{"compound": "O4PtRh", "space_group": "Cmmm", "system": "neutral rhodium vacancy, calculated in a cell of 24 atoms", "method": "LDA", "density of states within about 0.4 eV of the Fermi energy [states/eV per atom]": 0.666}
{"compound": "Zr3TiN4", "space_group": "Pmmm", "system": "neutral Ti vacancy, 32-atom cell, from the pure elements", "method": "LDA", "remark": "doubtful: it includes the strain energy of another functional's geometry", "defect formation enthalpy ΔH_f [eV]": 3.74}